Compound & Symmetry & Theory & Result \\
\hline
monoclinic Dy₂CoSi₂ & C2/m & r2SCAN meta-GGA & elastic tensor component C11 173 GPa; elastic tensor component C12 71.6 GPa; elastic tensor component C13 48.4 GPa; elastic tensor component C22 201 GPa; elastic tensor component C23 50.2 GPa; elastic tensor component C33 204 GPa \\
trigonal Ba₃MnSb₂O₆ & P-3m1 & r2SCAN+U & bulk modulus B 77 GPa \\